Computed values

According to DFT-HSE06, Ga₃Ca₃N₅ (P1̄, #2) has a calculated smallest direct gap of 2.97 eV and a calculated E_gap with SO coupling of 2.97 eV.